When SnSi6C7 [R3m] (+3% strain along [1-100], no Poisson relaxation) is calculated with GGA-PBEsol, the mean distance to the nearest neighbour is 1.905 Å, the shortest distance from C to its first shell of neighbours is 1.851 Å and the longest distance from C to its first shell of neighbours is 2.059 Å.
When AuBr [P63mc] is calculated with PBE+D3(BJ) (remark: doubtful), the energy relative to the I41/amd structure is 220.0 meV/atom.